Calculated properties

Crystal & Space group & Method & Atomic volume [Å3/atom] \\
\hline
ZnAl2HfN4 & I-42m & PET-MAD-S 1.6 (machine-learned potential) & 11.8 \\